## AlCo2Fe2(01-15) surface (R-3m)
DFT (r2SCAN) results
γ_surf: 2.4 J m-2

## V3Ta2Si(21-30) surface (P6_3/mmc)
DFT (r2SCAN) results
γ_surf: 2.8 J m-2

## NaSr7 (Fm-3m), (111) surface
DFT (r2SCAN) results
γ_surf: 0.3 J m-2

## InHfAu2(2 1 1) surface (Fm-3m)
DFT (PBEsol) results
γ_surf: 1.3 J m-2